First-principles data

Crystal & Symmetry & Case & Theory & Remark & Specific surface energy [J/m²] \\
\hline
trigonal ScAg₂InO₄ & P3̄m1 & (101̄0) surface plane, 5.6 Å film & DFT-PBEsol & - & 0.7 \\
tetragonal UMn₄P₂ & P4₂/mnm & (001) surface plane, 8.9 Å film & PBEsol+SOC & doubtful & 2.8 \\
Mg2PtSn & P4/mmm & (110) surface, 6.6 Å film & DFT (LDA) & - & 1.1 \\
tetragonal LaSc₂Al₂ & P4/mbm & (100) surface plane, 8.5 Å film & HISS+SOC & doubtful: it includes the strain energy of another functional's geometry & 1.4 \\